First-principles data

amorphous InZnO_x (In/Zn = 1/3), Zn atom (bonded to 4 O; 2.92 Å from the defect) at interstitial H (charge +1; as a hydroxyl; nearest metals Zn at 2.4 Å, Zn at 2.4 Å, Zn at 2.5 Å, Zn at 2.9 Å and Zn at 2.9 Å); DFT-r2SCAN (remark: not checked against measurements; a learned potential made the glass; without the cell's charged background, about 0.2 eV higher per unit of positive charge; with the core hole its sign may differ); initial-state Zn 1s core-level binding energy shift relative to the Zn average in the defect-free film -0.40 eV; initial-state Zn 1s core-level binding energy shift relative to the same atom in the defect-free structure 0.10 eV
W-decorated (11-22)[1-100] symmetric tilt grain boundary in hcp Ru, substitutional at Ru site, 4.23 solute atoms/nm²; r²SCAN + Landauer transport (remark: this method missed its lab check on pure metals' clean boundaries; may not be converged); solute-induced increase in specific grain boundary resistance 0.136 fΩ m²; specific resistance 0.528 fΩ m²; mean electron reflectivity 47.0 %; specific Landauer conductance (per unit area) 0.8901 ×10¹⁵ S/m²
gaseous Pt(PF3)4, 10 Pa in 100 Pa N2; unimolecular rate theory on PBE0-D3(BJ) (remark: the same calculation in ωB97M-V missed its lab check on main-group rates); log10 of an upper bound on the total one-step unimolecular decomposition rate in s⁻¹ at 100 °C 4.2; log10 of an upper bound on the total one-step unimolecular decomposition rate in s⁻¹ at 200 °C 6.1; log10 of an upper bound on the total one-step unimolecular decomposition rate in s⁻¹ at 300 °C 6.6; log10 of an upper bound on the total one-step unimolecular decomposition rate in s⁻¹ at 400 °C 6.7
bare Si(100), with buckled dimers (p(2×2)) versus dried amorphous SiO2, with strained, exposed Si and 1.4 free OH per nm², initial uptake of BCl3 with no inhibitor, 10 Pa precursor partial pressure; transition-state theory on HSE06-D3(BJ)//r²SCAN+rVV10 (no better than guessing on published processes) (remark: r2SCAN+rVV10 missed its lab check on sticking probabilities; first steps on ideal surfaces, not a film's selectivity; one patch of a glass that a learned potential made; the limits are for a further step that takes 1 s or no time; the slab has a lower form; this approach missed its lab check on selectivity; uptake on bare Si may be too high); lower limit of [log10 R_uptake(bare Si) − log10 R_uptake(dried SiO2)] at 500 °C 1.0; lower limit of [log10 R_uptake(bare Si) − log10 R_uptake(dried SiO2)] at 600 °C -0.5; upper bound of the log10 uptake rate on bare silicon relative to dried SiO2 at 500 °C 3.1; upper bound of the log10 uptake rate on bare silicon relative to dried SiO2 at 600 °C 5.4
amorphous SiBCN with 8% H (modelled as Si28B24N54C8H10), reaction Si-C + H2 → Si-H + H-C of one molecule with one Si-C bond, at one 1.9 Å bond picked as typical, with the attacked Si bonded to 3 N and 1 C, and the leaving C to 2 B and 2 Si at angles of 99°, 107° and 119° to the bond; r²SCAN on r²SCAN+rVV10 geometries (remark: barely checked against measurements; the glass is a bond-switching model; other bonds change too; this glass's gap and easiest reactions may be those of defects; probably about 0.2 eV too low, to judge by coupled cluster on molecules); saddle-point energy (isolated molecule + pristine glass taken as zero) 3.49 eV; energy barrier relative to the most stable pre-reaction complex at the bond 3.57 eV
hydroxylated wurtzite ZnO(0001), with 5.6 bridging OH per nm², band of the symmetric Mo-O stretch of O bonded to Mo and Zn (mixed with the skeletal bend at Zn bonded to four O; one mode per cell) at the reacting site after the step O-H* + MoO2Cl2 → O-MoO2Cl* + HCl, 1.1 nm² cell; r²SCAN+rVV10 (remark: such values missed their lab check in r2SCAN+rVV10; the slab has an unscreened polarization field; the product may have lower forms); ω_harm 848 cm-1; harmonic frequency with H replaced by D 851 cm-1
single K atom on freestanding InSe monolayer with one Se vacancy in the top Se layer; r²SCAN+rVV10 (remark: not checked against measurements); ΔE‡ for downward passage through the sheet, relative to the landing site on the upper face 3.13 eV; through-layer migration barrier for an atom landing on the lower face, relative to its landing site 3.35 eV
formation of [BF3(OH)]⁻ and H2O from [BF2(OH)2]⁻ and HF in aqueous media; ωB97M-V/SMD//B3LYP-D4 with no outer waters (remark: not checked against measurements, and ωB97M-V/SMD's mean absolute error on binding constants is 8.1 log units); common logarithm of the reaction equilibrium constant at 25 °C 8.7; ΔrG⦵(25 °C) -49.5 kJ mol⁻¹